Compound & Symmetry & Functional & A^U \\
\hline
Au$_{4}$Ba$_{2}$Ge$_{3}$Sb & P$\bar{4}$m2 & r²SCAN & 0.35 \\